Calculated properties

According to DFT-PBEsol, Gd2SeTe [R-3m] has a formation enthalpy of -1.71 eV atom⁻¹. According to PBE+U, MnZnOS [P3m1] (-1.5% uniaxial strain along [0001]) has a largest local magnetic moment (spin contribution) of 4.511 Bohr magnetons. According to MACE-MPA-0 (machine-learned potential), Cu₃Br₂I [No. 139] (remark: without LO-TO splitting) has a maximum zone-center phonon frequency (no LO-TO splitting) of 132 cm^-1. According to vdW-DF-cx, Na₂KS₃ [No. 38] (under uniaxial strain of +2.25% in the [100] direction) has an electron effective mass m* of 0.52 m0. At the PBE+U level, Mg2Cr2MnO8 [Pmn21] shows a magnetic moment of 0.54 Bohr magnetons per atom. At the DFT (r2SCAN) level, GeSb₂Se₂Te₂ [No. 119] (at 4 GPa) shows a relative change in volume ΔV/V0 of -6.667 %. According to DFT (LDA), Zr4CN3 [Pm-3m] has a N(E) within ~0.2 eV of EF of 0.292 states/eV per atom. At the PET-OMat-S (machine-learned potential) level, tetragonal WO₃ [No. 129] (remark: doubtful) shows a relative total energy (P21/c phase taken as zero) of -0.50 meV per atom.